Computed values

* InSbSe3, 2D slab: PBEsol (remark: doubtful) valence band maximum below the vacuum level 5.3 eV